## HfZrSe2Te2, two-dimensional crystal
PBE results
lattice parameter a: 3.826 Å
lattice constant b: 6.725 Å
nearest-neighbor distance averaged over all atoms: 2.764 Å
vertical height h between the lowest and highest atoms: 3.736 Å